Simulation summary

DFT (PBEsol) gives a single Rh adatom at an A-type step on Rh(111) with 50% Bi in the edge row, at every other site (remark: the same calculation in r2SCAN+rVV10 missed its lab check on metal adatoms; the adatom is metastable, as it's lower once it enters or rearranges the surface; the added element's arrangement is assumed) an adsorption energy at the step's foot, from the free atom (negative if bound) of -5.913 eV.

r²SCAN+rVV10 predicts that RuO4 adsorbed on a full inhibitor layer of pivalic acid (bound by tBuCOOH + OH* → C5H9O2* + H2O; 2.8 per nm²), less one molecule per cell, on amorphous SiO2 with 4.1 OH per 100 Å² of surface (1.45 nm² cell) (remark: not checked against measurements; one patch of a glass that a learned potential made; the slab has a lower form) has a molecular adsorption energy (negative if bound) of -0.56 eV.

rev-vdW-DF2 predicts that the reaction CH3CH2CH2* → CH3CH2CH* + H* on Al/Sc-terminated Al3Sc(111) (remark: not checked against measurements) has a reaction energy (each species adsorbed separately) of -0.35 eV.

CCSD(T)//ωB97X-D3(BJ) predicts that the gas-phase dissociation Nb(NMe2) → Nb + NMe2 (remark: not checked against measurements) has a bond dissociation energy at 0 K of 3.57 eV.